DFT results

HISS gives an O vacancy with 2 N in place of 2 O beside it near the interface of amorphous HfO2 on monolayer WSe2 (2.0 Å into the amorphous HfO2 from interface 1) (remark: one site in one model; the defect moves or rebonds away from this site; includes a wider rearrangement of the stack; a lower structure may be missing; not checked against measurements) a passivation reaction energy (negative if exothermic) exchanging atoms with N2 molecules and O2 molecules (Fermi level at mid-gap of monolayer WSe2) of 7.78 eV.
HISS predicts that an O vacancy with 2 N in place of 2 O beside it near the interface of amorphous HfO2 on amorphous In2O3 (5.4 Å into the amorphous HfO2 from interface 1) (remark: one site in one model; a nearby site is lower; a lower state of another sort isn't counted; a lower structure may be missing; involves a charge at which two N have bonded as N2 or its anion; the defect moves or rebonds away from this site; an unsure charge correction; not checked against measurements) has a defect passivation energy versus isolated N2 and O2 molecules, negative if exothermic, EF at mid-gap of amorphous In2O3 of 2.18 eV.